{"formula": "CuGeInSe₄", "sg": "I4̄, tetragonal", "case": "(001) in-plane biaxial strain of -2%", "xc": "r²SCAN", "E_strained − E_unstrained [meV atom⁻¹]": 2.668, "direction-averaged in-plane stress σip (positive for tension) [GPa]": -0.801}
{"formula": "HfZrO4", "sg": "P21", "case": "+1.6% biaxial strain in the (100) plane, other dimensions held", "xc": "PET-OMAD-S (machine-learned potential)", "E_strained − E_unstrained [meV atom⁻¹]": 8.478, "direction-averaged in-plane stress σip (positive for tension) [GPa]": 7.148}
{"formula": "HfTi3Si4", "sg": "Pmmm", "case": "+3% biaxial strain in the (001) plane", "xc": "SevenNet-l3i5 (machine-learned potential)", "E_strained − E_unstrained [meV atom⁻¹]": 7.591, "direction-averaged in-plane stress σip (positive for tension) [GPa]": 2.435}
{"formula": "In₆Se₇", "sg": "P2₁/m, monoclinic", "case": "+1.6% strain along [010], no Poisson relaxation", "xc": "PBEsol", "E_strained − E_unstrained [meV atom⁻¹]": 1.468, "σ (uniaxial, tension positive) [GPa]": 1.188}
{"formula": "Cs₂F₁₂Zn₃Zr", "sg": "R3̄m, rhombohedral", "case": "(0001) in-plane biaxial strain of +3.6%", "xc": "r²SCAN", "E_strained − E_unstrained [meV atom⁻¹]": 12.55, "direction-averaged in-plane stress σip (positive for tension) [GPa]": 3.389}
{"formula": "InAs (indium arsenide)", "case": "(001) in-plane biaxial strain of -2.4%, no out-of-plane cell relaxation", "xc": "LDA", "E_strained − E_unstrained [meV atom⁻¹]": 13.79, "direction-averaged in-plane stress σip (positive for tension) [GPa]": -3.558}
{"formula": "tetragonal perovskite barium titanate", "case": "(001) in-plane biaxial strain of -0.75%", "xc": "PET-OMAD-S (machine-learned potential)", "E_strained − E_unstrained [meV atom⁻¹]": 1.250, "direction-averaged in-plane stress σip (positive for tension) [GPa]": -2.100}
{"formula": "La₃Si₂", "sg": "P4/mbm, tetragonal", "case": "(110) in-plane biaxial strain of -1.5%, no out-of-plane cell relaxation", "xc": "SevenNet-0 (machine-learned potential)", "E_strained − E_unstrained [meV atom⁻¹]": 4.554, "direction-averaged in-plane stress σip (positive for tension) [GPa]": -1.810}